{"formula": "BaGaSbO", "sg": "Cmcm, No. 63", "xc": "r2SCAN", "average electron effective mass [m_e]": 0.15}